First-principles data

Q: What does ωB97X-D3(BJ) give for gaseous AsHI (name: hydridoiodoarsenic)?
A: The d(As–H) is 1.521 Å, the d(As–I) is 2.491 Å and the H-As-I bond angle is 93 degrees.

Q: What does ωB97X-D3(BJ) give for gaseous AsH2(OiPr)⁺ (doublet, cation of: isopropoxyarsine) (remark: the ion is at best metastable)?
A: The distance between the central As atom and a coordinating H atom is 1.511 Å, the d(As–O) is 1.703 Å, the H-As-H bond angle is 109 degrees, the H-As-O bond angle (min.) is 101 degrees and the largest angle subtended at As by H and O is 110 degrees.